SevenNet-l3i5 (machine-learned potential) predicts that HfAl2 (space group Cmmm) has a formation energy of -0.44 eV/atom.
SevenNet-0 (machine-learned potential) predicts that CdGaSbTe (space group #160) has a formation energy of -0.29 eV/atom.
DFT (LDA) gives AgHg$_{2}$BSe$_{2}$S$_{2}$ (space group #31) (remark: doubtful: it includes the strain energy of another functional's geometry) a formation energy of -0.21 eV/atom.
DFT-r2SCAN predicts that RhCu$_{2}$In intermetallic (space group #123) has a formation energy of -0.19 eV/atom.
DFT-PBEsol gives Ga4BAs3Sb2 (space group Cm) a formation energy of -0.10 eV/atom.
DFT-PBEsol gives LiCuGa$_{2}$SeS$_{3}$ (space group #1) a formation energy of -0.79 eV/atom.
PET-OMAD-S (machine-learned potential) gives platinum palladium silicide (PtPdSi) (space group #216) a formation energy of -0.75 eV/atom.
r2SCAN+D3(BJ)-ATM predicts that rhombohedral Al4C3 (space group R-3m) has a formation energy of -0.27 eV/atom. In the lab, it shows a formation enthalpy of -209 kJ/mol (298 K).